Computed values

With PBEsol+DMFT, we obtain for TiCo₂Ge (titanium cobalt germanide) (P4₂/mmc) a largest paramagnetic-state d-shell local moment at long times of 0.389 μB, a max. d-shell μ_inst of 1.599 μB and a ratio of the quasiparticle effective mass to the band mass of 1.587.